Simulation summary

In<sub>4</sub>Al<sub>3</sub>P<sub>6</sub>Sb (space group Cm) (under +4.5% shear between [001] and [010]) was studied in PBEsol, where its frequency of the lowest Γ-point optical mode (negative values denote imaginary frequencies) equals 50.52 cm-1.
Within HSE06, MgZn2Ge3 (space group Cmmm) is found to have a frequency of the lowest Γ-point optical mode (negative values denote imaginary frequencies) of 49.80 cm-1.
Within PET-OMat-S (machine-learned potential), Ca2Zn3Se3TeS (space group Cm) is found to have a frequency of the lowest Γ-point optical mode (negative values denote imaginary frequencies) of 41.51 cm-1.
Within HSE06, LaCu<sub>2</sub>GeSi (space group I4mm) is found to have a frequency of the lowest Γ-point optical mode (negative values denote imaginary frequencies) of 83.03 cm-1.
Within PBEsol, D022-Mn3Ga (space group I4/mmm) (+1% uniaxial strain along [001]) is found to have a frequency of the lowest Γ-point optical mode (negative values denote imaginary frequencies) of 163.8 cm-1.
Within r²SCAN, InAl<sub>3</sub>As<sub>4</sub> (space group P-43m) (ε_[001] = -0.8%, uniaxial) is found to have a frequency of the lowest Γ-point optical mode (negative values denote imaginary frequencies) of 75.18 cm-1, an average lattice thermal conductivity at room temperature of 31.16 W/(m·K), a basal-plane (⊥ c) lattice thermal conductivity at room temperature of 31.42 W/(m·K), a c-axis lattice thermal conductivity at room temperature of 30.64 W/(m·K) and an average κ<sub>L</sub> at room temperature (isotopically pure) of 31.25 W/(m·K).
Sn4PbS2Se3 (space group Imm2) was studied in PBEsol, where its frequency of the lowest Γ-point optical mode (negative values denote imaginary frequencies) equals -56.27 cm-1.
Ni<sub>3</sub>Cu (space group P4/mmm) was studied in SevenNet-l3i5 (machine-learned potential), where its frequency of the lowest Γ-point optical mode (negative values denote imaginary frequencies) equals 127.5 cm-1.
Within SevenNet-0+D3(BJ) (machine-learned potential), CaC4S4 (space group I41/amd) is found to have a frequency of the lowest Γ-point optical mode (negative values denote imaginary frequencies) of -62.27 cm-1.
CuAuAgIn<sub>2</sub> (space group P3m1) was studied in r²SCAN, where its frequency of the lowest Γ-point optical mode (negative values denote imaginary frequencies) equals 50.37 cm-1.
Within PBEsol, hafnium titanate (HfTiO<sub>4</sub>) (space group I4<sub>1</sub>md) (ε_[001] = +1.2%, uniaxial) is found to have a frequency of the lowest Γ-point optical mode (negative values denote imaginary frequencies) of 52.37 cm-1.
GaAlP<sub>2</sub> (space group P3m1) (under +3.6% shear between [1-100] and [0001]) was studied in r²SCAN, where its frequency of the lowest Γ-point optical mode (negative values denote imaginary frequencies) equals 96.83 cm-1, its average lattice thermal conductivity at room temperature equals 55.71 W/(m·K), its basal-plane (⊥ c) lattice thermal conductivity at room temperature equals 60.55 W/(m·K), its c-axis lattice thermal conductivity at room temperature equals 46.02 W/(m·K) and its average κ<sub>L</sub> at room temperature (isotopically pure) equals 57.03 W/(m·K).